Computed values

Compound	Symmetry	System	Functional	Remark	Result
Hf2Ti2VN5	R3m	-	LDA	-	density of states N(E) averaged over approximately EF ± 0.2 eV 0.427 states/eV per atom
RuCo2	I4/mcm	-	r²SCAN	-	density of states N(E) averaged over approximately EF ± 0.2 eV 0.685 states/eV per atom; spin polarisation in the vicinity of the Fermi level -9.65 %; maximum local spin moment 1.937 μB
YNi2B2C	I4/mmm	-	PBEsol	-	density of states N(E) averaged over approximately EF ± 0.2 eV 0.501 states/eV per atom
rutile RuO2	-	+0.5% uniaxial strain along [001]	PBE	-	density of states N(E) averaged over approximately EF ± 0.2 eV 0.543 states/eV per atom
Ta2NbGe6	C222	-	PBE+SOC	-	density of states N(E) averaged over approximately EF ± 0.2 eV 0.394 states/eV per atom
Cs2PdAuF6	Fm-3m	-	TPSS	-	density of states N(E) averaged over approximately EF ± 0.2 eV 0.315 states/eV per atom
TaNbIr2	P4/mmm	-0.8% biaxial strain in the (001) plane	r²SCAN	-	density of states N(E) averaged over approximately EF ± 0.2 eV 0.750 states/eV per atom; E(ε) − E(0) 3.072 meV per atom; mean in-plane normal stress in the tension-positive convention -3.648 GPa
Ba2AlVSe6	P4/mmm	-	PW91	-	density of states N(E) averaged over approximately EF ± 0.2 eV 0.736 states/eV per atom
Ti2TaVSi4	Pmmm	-0.75% uniaxial strain along [010]	WC	-	density of states N(E) averaged over approximately EF ± 0.2 eV 0.553 states/eV per atom
AlCo3	P-6m2	-	PBE	-	density of states N(E) averaged over approximately EF ± 0.2 eV 0.790 states/eV per atom; average Fermi velocity 2.943 10⁵ m/s; spin polarisation in the vicinity of the Fermi level -38.50 %; maximum local spin moment 1.652 μB; unscreened plasma energy averaged over polarisation directions 4.915 eV; intraband plasma frequency ωp (E ∥ ab) 5.111 eV
ZrVS4	-	2D sheet	r2SCAN+rVV10	-	density of states N(E) averaged over approximately EF ± 0.2 eV 0.311 states/eV per atom; spin polarisation in the vicinity of the Fermi level 95.23 %; maximum local spin moment 1.225 μB
CaPbH4	P-6m2	-	LDA	-	density of states N(E) averaged over approximately EF ± 0.2 eV 0.059 states/eV per atom
Au3Ag2In2Sn2	Imm2	-	PW91	-	density of states N(E) averaged over approximately EF ± 0.2 eV 0.357 states/eV per atom
V2MnRu	P4/mmm	-	r²SCAN	-	density of states N(E) averaged over approximately EF ± 0.2 eV 0.724 states/eV per atom; average Fermi velocity 3.260 10⁵ m/s
Ni4FeRu3	R-3m	at 7.5 GPa	RPBE	-	density of states N(E) averaged over approximately EF ± 0.2 eV 1.421 states/eV per atom; spin polarisation in the vicinity of the Fermi level -16.40 %; maximum local spin moment 2.587 μB
Al4TeSeS2	Fmm2	-	PBE	-	density of states N(E) averaged over approximately EF ± 0.2 eV 0.085 states/eV per atom
Ag2PdSn	Pm	-	PBE	-	density of states N(E) averaged over approximately EF ± 0.2 eV 0.396 states/eV per atom
Heusler MnCo2Sb	-	-	PBE+D2	doubtful	density of states N(E) averaged over approximately EF ± 0.2 eV 0.308 states/eV per atom; spin polarisation in the vicinity of the Fermi level 51.32 %
PbSi2CGe2	P3m1	-	r²SCAN	-	density of states N(E) averaged over approximately EF ± 0.2 eV 0.261 states/eV per atom
NbNiSi4	F222	at 2 GPa	PBE	-	density of states N(E) averaged over approximately EF ± 0.2 eV 0.696 states/eV per atom
HfFeGe	P-62m	-2% biaxial strain in the (10-10) plane	PBEsol	-	density of states N(E) averaged over approximately EF ± 0.2 eV 0.554 states/eV per atom; mean in-plane normal stress in the tension-positive convention -6.672 GPa
Zr2NCl	P-6m2	+2.4% biaxial strain in the (0001) plane	PBE	-	density of states N(E) averaged over approximately EF ± 0.2 eV 0.445 states/eV per atom; average Fermi velocity 3.557 10⁵ m/s; E(ε) − E(0) 17.69 meV per atom; mean in-plane normal stress in the tension-positive convention 7.534 GPa
FeB-type MnB	Pnma	spins alternating (010) planes	PBEsol	-	density of states N(E) averaged over approximately EF ± 0.2 eV 0.982 states/eV per atom; maximum local spin moment 1.281 μB
AgAu2	Cmcm	-1% biaxial strain in the (001) plane	PBE	-	density of states N(E) averaged over approximately EF ± 0.2 eV 0.290 states/eV per atom; E(ε) − E(0) 1.356 meV per atom; mean in-plane normal stress in the tension-positive convention -1.199 GPa
ZrTaNb2N4	P3m1	+1.2% biaxial strain in the (0001) plane	r²SCAN	-	density of states N(E) averaged over approximately EF ± 0.2 eV 0.236 states/eV per atom; E(ε) − E(0) 6.819 meV per atom; mean in-plane normal stress in the tension-positive convention 8.255 GPa
PdTeSe	P3m1	-	PBE	-	density of states N(E) averaged over approximately EF ± 0.2 eV 0.455 states/eV per atom
Ta2Co	I4/mcm	+2% biaxial strain in the (001) plane	PBE	-	density of states N(E) averaged over approximately EF ± 0.2 eV 0.915 states/eV per atom; E(ε) − E(0) 15.01 meV per atom; mean in-plane normal stress in the tension-positive convention 7.406 GPa
RuIr2Si6	P-3m1	-	r²SCAN	-	density of states N(E) averaged over approximately EF ± 0.2 eV 0.443 states/eV per atom
TlAl2CAs	P4mm	-	LDA	doubtful	density of states N(E) averaged over approximately EF ± 0.2 eV 0.141 states/eV per atom
HoOs2Sn2	I4/mmm	-	PBEsol	-	density of states N(E) averaged over approximately EF ± 0.2 eV 1.485 states/eV per atom; spin polarisation in the vicinity of the Fermi level -46.42 %; maximum local spin moment 3.544 μB
Fe3Co3Mg2C2	P4mm	-	PBEsol	-	density of states N(E) averaged over approximately EF ± 0.2 eV 0.721 states/eV per atom; spin polarisation in the vicinity of the Fermi level -68.29 %; maximum local spin moment 1.419 μB
SiC	P-6m2	-	PBE	-	density of states N(E) averaged over approximately EF ± 0.2 eV 0.291 states/eV per atom; average Fermi velocity 10.75 10⁵ m/s; energy relative to zinc blende 1307 meV per atom